DFT results

ordered SrS0.8Te0.2 (I4/m, tetragonal) | BEEF-vdW | formation energy: -2.15 eV/atom